Crystal  Space group  Method  Result
monoclinic KAg3Se2  C2/m, No. 12  DFT (r2SCAN)  static relative permittivity 24.6
orthorhombic LiLaSnSi  Cmcm, No. 63  DFT (r2SCAN)  density ρ 5.45 g/cm3; decomposition energy ΔEd (compound minus competing phases) 9 meV per atom; cohesive energy Ec 4.04 eV/atom; DOS at EF 0.21 per eV per atom